When a single adatom of Mo on Cu(111) with one quarter of its top-layer sites taken by Pd is calculated with transition-state theory on RPBE with r²SCAN+rVV10's prefactor (remark: not checked against measurements; the added element's arrangement is assumed), the adatom hop rate per path along the easy diffusion direction at 25 °C is 5.1e+10 s⁻¹.